DFT results

- silver copper titanium sulfide Ag$_{2}$Cu$_{2}$TiS$_{4}$ in I$\bar{4}$2m: PET-MAD-S 1.6 (machine-learned potential) elastic constant C44 13.58 GPa, Poisson's ratio (Hill average) 0.351, longitudinal speed of sound in a polycrystal 4.325 km/s, transverse speed of sound in a polycrystal 2.072 km/s, elastic Debye temperature 255.9 K